Calculated properties

| formula | space group | case | experiment | functional | remark | result |
|---|---|---|---|---|---|---|
| SrCaZn2Cl8 | #82 | - | - | LDA | doubtful: it includes the strain energy of another functional's geometry | E_f -1.99 eV atom⁻¹ |
| Pt5Cu7 | #8 | +3% equibiaxial strain in (001) | - | TM | - | DOS within ~0.4 eV of E_F 0.652 states/eV per atom |
| Ba2PtNi3 | #166 | ε_[0001] = -1%, uniaxial | - | r2SCAN | - | theoretical band gap 0.00 eV |
| BaPt3Cu2 | #191 | - | - | TM | - | average volume per atom 17.6 Å3/atom |
| MgPbZn2Te4 | #38 | - | - | EV93 | - | hole conductivity effective mass (directional harmonic mean) 0.562 mₑ |
| V2Co3Pt | #5 | - | - | PBEsol | - | average distance from the Pt site to its 12 nearest neighbors 2.562 angstrom |
| C2H3As | #36 | - | - | rVV10 | - | theoretical band gap 2.53 eV |
| WNi7 | #187 | uniaxial strain ∥ [1-100]: +3%, transverse dimensions constant | - | PBEsol | - | DOS within ~0.2 eV of E_F 1.038 states/eV per atom; strain-induced change in total energy 11.04 meV/atom; σ_uniaxial (tensile > 0) 10.59 GPa |
| Rb2MgIBr3 | #71 | at p = 3 GPa | - | evGW0@PBEsol | - | theoretical direct band gap 6.431 eV |
| CoPt2Ni9 | #164 | +0.5% equibiaxial strain in (0001) | - | HSE06 | - | magnetic moment per atom 0.91 μB/atom |
| HfPd6Al | Amm2 | - | - | MACE-MPA-0 (machine-learned potential) | - | E_f -0.77 eV atom⁻¹ |
| Hf4VCrN4 | #8 | - | - | PBEsol | - | DOS within ~0.2 eV of E_F 0.432 states/eV per atom |
| C4H10Br2CuN10 | #2 | - | - | r2SCAN+D3(BJ) | doubtful | hole conductivity effective mass (directional harmonic mean) 5.989 mₑ |
| Sn3Sb4 | #215 | at p = 2 GPa | - | LDA | - | DOS within ~0.2 eV of E_F 0.144 states/eV per atom |
| CaIn2Se4 | #111 | - | - | r2SCAN | - | lowest zone-center optical phonon frequency (negative if imaginary) 52.87 cm-1 |
| PtCu15 | #187 | - | - | r2SCAN | - | K_0 168 GPa |
| VNi | #123 | ε_[001] = +0.5%, uniaxial | - | TM | - | average volume per atom 11.6 Å3/atom |
| Nb2Co2GaBi | #122 | - | - | r2SCAN | doubtful | electron effective mass 1.27 mₑ |
| HfZrCo2Au2Zn2 | P-4m2 | - | - | HISS | - | DOS within ~0.2 eV of E_F 0.172 states/eV per atom; spin polarization P close to the Fermi level 58.75 %; maximum local spin moment 1.926 Bohr magnetons |
| Re2SSe3 | #156 | - | - | r2SCAN+D3(BJ) | - | E_f -0.20 eV atom⁻¹ |
| H4GeNI3 | #146 | - | - | rev-vdW-DF2 | doubtful: it relaxed to a cell whose proportions differ from the given one's by over 8% | lowest zone-center optical phonon frequency (negative if imaginary) 33.68 cm-1; energy at which optical absorption first reaches 10 per micrometre 1.699 eV; R(589 nm) 36.50 %; real part of the complex refractive index at 589 nm 3.329; extinction coefficient at 589 nm 1.493; real part of the complex refractive index at 193 nm 1.743 |
| SrZrO3 | #63 | at p = 7.5 GPa | - | revM11 | - | theoretical band gap 11.00 eV |
| C6H4S4 | P-1 | at 4 GPa | - | LDA | - | theoretical band gap 1.19 eV |
| Ba2FePbS6 | #123 | - | - | MACE-MPA-0 (machine-learned potential) | - | E_f -0.77 eV atom⁻¹ |
| γ-TeO2 | #19 | uniaxial strain ∥ [001]: +2%, transverse dimensions constant | unstrained TeO2 (tetragonal, P41212): refractive index = 2.3 (single crystal, at 630 nm) | HSE06 | - | R(589 nm) 11.51 %; real part of the complex refractive index at 589 nm 2.027; extinction coefficient at 589 nm 0.000; real part of the complex refractive index at 193 nm 2.178; extinction coefficient at 193 nm 0.937 |
| LaAu2ZnSn | #129 | - | - | MACE-MPA-0 (machine-learned potential) | doubtful: it relaxed to a cell whose proportions differ from the given one's by over 8% | E_f -0.60 eV atom⁻¹ |
| PbGeSi | P-3m1 | -2.4% biaxial strain in the (0001) plane | - | PET-MAD-S 1.6 (machine-learned potential) | - | strain-induced change in total energy 9.967 meV/atom; average in-plane stress (tensile positive) -2.536 GPa |
| Ba3FeTa2O9 | #164 | - | - | optB88-vdW | - | theoretical band gap 0.00 eV |
| La3YLu2O9 | #156 | -2% equibiaxial strain in (10-10) | - | HSE06 | - | theoretical band gap 5.24 eV |
| double perovskite Ca3WO6 | - | +0.5% equibiaxial strain in (100) | - | r2SCAN | - | strain-induced change in total energy 0.378 meV/atom; average in-plane stress (tensile positive) 1.213 GPa |
| Cs2GeCl3Br | I4mm | - | - | EV93 | - | electron effective mass 0.30 mₑ |
| Fe3In4 | #12 | at p = 8 GPa | - | r2SCAN | - | magnetic moment per atom 0.00 μB/atom |